Computed values

At the HSE06 on r2SCAN geometries level, an O atom (neighbours Ga at 1.90 Å (which has 3 O), Ga at 1.91 Å (4 O), Ga at 1.93 Å (4 O); 2.35 Å from the defect) at an O vacancy (charge +1; the missing O was bonded to 1 In, 1 Ga and 1 Zn; nearest metals Ga at 1.7 Å, Zn at 1.9 Å, In at 2.3 Å, Ga at 2.8 Å and Ga at 3.3 Å) in low-density amorphous InGaZnO$_4$ (5.53 g/cm³) (remark: not checked against measurements; a learned potential made the glass; this form is never the stable one in HSE06) shows an isotropic ¹⁷O hyperfine coupling of -55.7 MHz, a principal ¹⁷O hyperfine value (smallest in size) of -43.1 MHz, a principal ¹⁷O hyperfine value (middle in size) of -43.6 MHz and a principal ¹⁷O hyperfine value (largest in size) of -80.3 MHz. According to HSE06, beryllium substituting for silicon (BeSi) in α-quartz silicon dioxide (charge -1, spin 1/2, about C1 symmetry, nucleus: Si with 4 O at 1.61 to 1.62 Å, 4.25 Å from the atom with the most spin) (remark: the isotropic part lacks core polarization) has a principal ²⁹Si hyperfine value (smallest in size) of -1.59 MHz, a principal ²⁹Si hyperfine value (middle in size) of -1.61 MHz and a principal ²⁹Si hyperfine value (largest in size) of -2.70 MHz. At the r2SCAN+rVV10 level, an unsupported 8-cation-layer (101) slab cleaved from ferroelectric o-HfO$_2$ (Pca21) (polar axis c, at +1.5% biaxial strain, with 1 × (OH⁻ added on the positive face and H⁺ added on the negative face) per 37 Å² cell) (remark: not checked against measurements; sensitive to the arrangement of H; the k-mesh can miss a band edge) shows an electron affinity (from the bulk band edge, polarization's positive face) of 2.78 eV and an electron affinity (from the bulk band edge, polarization's negative face) of 1.14 eV. At the r2SCAN + Boltzmann transport with a constant mean free path level, CrB4 (space group Immm) (r2SCAN structure, axes a < b < c) (remark: not checked against measurements; the lattice has imaginary phonons at 295 K in one or more functionals) shows a transverse orbital magnetoresistance Δρ/ρ (averaged over three axes, with field times mean free path at 100 T nm) of 1.7 %, a transverse orbital magnetoresistance Δρ/ρ (averaged over three axes, with field times mean free path at 1000 T nm) of 59 %, a longitudinal orbital magnetoresistance Δρ/ρ (averaged over three axes, with field times mean free path at 100 T nm) of 0.89 % and a longitudinal orbital magnetoresistance Δρ/ρ (averaged over three axes, with field times mean free path at 1000 T nm) of 18 %.